First-principles data

With DFT-r2SCAN, we obtain for the complex formed by beryllium incorporated on the gallium sublattice and tellurium incorporated on the arsenic sublattice in CuAu-I ordered In$_{0.5}$Ga$_{0.5}$As [P-4m2] (In and Ga in alternate (001) planes (the real alloy is mostly random), charge 0, atom: Te with 1 Be at 2.56 Å, 1 Ga at 2.72 Å and 2 In at 2.84 Å, part of the defect) a ground-state q$_{Bader}$(Te) of -0.69 e.
Calculations on bromine incorporated on the tellurium sublattice in cubic CdTe (charge +1, atom: Te with 4 Cd at 2.80 to 2.86 Å, 4.6 Å from the defect) with DFT-r2SCAN yield a ground-state q$_{Bader}$(Te) of -0.59 e and a defect-induced change in the Bader charge on tellurium of 0.01 e.